First-principles data

tetragonal Bi1 O2 Y2 (I4/mmm, no. 139), under biaxial strain of +2.4% in the (100) plane / WC / density of states within about 0.2 eV of the Fermi level 0.125 states/eV per atom
rhombohedral Br6 Mg1 Mo1 (R-3, no. 148) / PBEsol+DMFT / largest lasting moment of a d shell in the paramagnet 1.873 μB / largest instantaneous moment of a d shell 2.372 μB / mass enhancement of the quasiparticles 2.894
tetragonal Mn1 Si2 W5 (P-4m2, no. 115) / r2SCAN meta-GGA (remark: doubtful: a missing or small moment may come from starting with too little spin, or none) / formation energy 0.00 eV per atom
Y3Rh2Ag (P4/mmm), on the lattice of Sc3Rh2Ag / r²SCAN+rVV10 / density of states within about 0.2 eV of the Fermi level 0.517 states/eV per atom
cubic Ga1 Mn1 Rh2 (Fm-3m, no. 225), [001] axis strained uniaxially by +0.75% / MACE-MPA-0 (machine-learned potential) / volume 14.0 Å³ per atom
rhombohedral N1 W2 (R-3m, no. 166), under 8 GPa / PET-OMat-S (machine-learned potential) / volume 11.9 Å³ per atom
hexagonal B1 C1 Na1 (P-6m2, no. 187) / PBEsol+D3(BJ) / hole mass (harmonic mean over directions) 0.359 m_e / shear modulus (Hill average) 118.4 GPa / Young's modulus (Hill average) 280.1 GPa / elastic constant C11 516.9 GPa / elastic constant C12 78.95 GPa
SrPbCl4 (P4/mmm) / AM05 / volume 28.1 Å³ per atom
monoclinic Mg2 Pd3 Sb1 (C2/m, no. 12) / r²SCAN+SOC / density of states within about 0.4 eV of the Fermi level 0.330 states/eV per atom
Sc4AuAg3 (P4/mmm) / HSE06 hybrid DFT / density of states within about 0.2 eV of the Fermi level 0.564 states/eV per atom
rhombohedral Al2 Ga2 N5 Y1 (R3m, no. 160), same cell size and shape as ScAl2Ga2N5 / DD-r²SCANH / calculated smallest direct gap 3.886 eV
trigonal As1 B3 In1 Sb3 (P3m1, no. 156) / DFT (PBEsol) / lowest optical phonon at the zone centre (negative if imaginary) 15.26 cm⁻¹
tetragonal La1 Pt2 Sn2 (I4/mmm, no. 139) / rev-vdW-DF2 (remark: doubtful: it includes the strain energy of another functional's geometry) / formation energy -0.81 eV per atom
LaIBr2 (Cmc21) / r²SCAN+D3(BJ) / longest distance from I to its first shell of neighbours 3.380 Å
tetragonal Ag1 As1 Cu2 Te4 (I-42m, no. 121) / r2SCAN meta-GGA / density of states within about 0.2 eV of the Fermi level 0.209 states/eV per atom
NbTiMo4 (P3m1) / PET-MAD-S 1.6 (machine-learned potential) / volume 16.1 Å³ per atom